Compound & Space group & System & Theory & Result \\
\hline
MnFe4Co5 & P2/m & - & MEAM (force field) & frequency of the lowest Γ-point optical mode (negative values denote imaginary frequencies) 70.29 cm⁻¹ \\
HgMg$_{2}$Pt$_{2}$Si$_{2}$Tl & P3m1, trigonal & (0001) biaxial strain, ε = +1.6% & DFT (PBE) & (0001) out-of-plane strain -1.334 % \\
B2 ruthenium monosilicide & - & biaxially strained by +2% in the (001) plane, cell otherwise fixed & RPBE & total energy per atom referenced to zero strain 17.66 meV/atom; average in-plane stress (tensile positive) 10.71 GPa \\
scandium niobate & Cmmm, orthorhombic & - & DFT (PBEsol) & mean atomic volume 11.8 A^3/atom \\